First-principles data

compound & space group & case & functional & result \\
\hline
ordered HgS$_{0.25}$Te$_{0.75}$ & No. 115 & substitutional zinc impurity at the mercury site (next to 4 Te), 1/16 substitution & DFT (r2SCAN) & unit-cell edge length a 4.553 angstrom; c-axis lattice parameter 12.61 angstrom; mean dopant-site bond length (CN = 4) 2.666 angstrom; relative change in volume per atom -1.386 % \\
tetragonal zinc orthotitanate & - & substitutional scandium impurity at the titanium site, 1/4 substitution & DFT-PBEsol & substitutional energy 1.25 eV \\